First-principles data

S replacing Se (SSe) in Ni3Bi2Se2 (I213) (1 in every 8 substituted) was studied in DFT-PBEsol, where its D(E) averaged from about 0.4 eV below to about 0.4 eV above EF equals 0.377 states/eV per atom.
TaMo15 (Pm-3m) was studied in r²SCAN+SOC, where its D(E) averaged from about 0.4 eV below to about 0.4 eV above EF equals 0.548 states/eV per atom.